{"compound": "In3PbRu2", "space_group": "Fmmm", "method": "r2SCAN+SOC", "remark": "doubtful: the cell and its end members may not have kept one structure", "alloy formation enthalpy from the P4/mmm parent compounds RuIn2 and RuPb2 [meV/atom]": 16.39}